crystal & space group & case & theory & effective mass of electrons [m₀] \\
\hline
monoclinic Ga$_3$AlO$_6$ & Cm & (010) biaxial strain, ε = -1% & TPSS & 0.28 \\
In2AlAs3 & C2221 & - & r2SCAN & 0.06 \\